crystal, space group, method, remark, formation energy [eV per atom]
MnRhPtSn, F-43m, rSCAN, doubtful: it includes the strain energy of another functional's geometry, -0.54
CsKHgTe, F-43m, HSE06, -, -0.82
ordered Ga0.25Al0.75P0.5As0.5, R3m, PBEsol+D3, -, -0.46
CdHfN2, R-3m, r2SCAN, -, -0.93
Ag2SiTeO6, R3, PBEsol, -, -1.22
ZrPt2S3Se3, P3m1, rVV10, -, -0.76
In2Al2PSbAs2, Pm, r2SCAN+D4, -, -0.40
SnHg2ZnTe4, Pmm2, r2SCAN, -, -0.20
SrScAu2Ga2, P-3m1, r2SCAN+SOC, -, -0.84
Ti3W3Si4, Amm2, AM05, doubtful: it includes the strain energy of another functional's geometry, -0.61
La2CuAl, Pmm2, PBEsol, -, -0.20
ordered ReSSe0.5Te0.5, P3m1, TM, doubtful: it includes the strain energy of another functional's geometry, -0.12
ordered Cs0.5Rb0.5NaSe, P4mm, PBEsol, -, -1.10
Zr5TaIr2, P-4m2, SevenNet-l3i5 (machine-learned potential), -, -0.37
ZnAlBiS, R3m, HSE06, doubtful: it includes the strain energy of another functional's geometry, -0.39
Cd3Sn3Bi2AsSb3, Cm, PBEsol, -, 0.07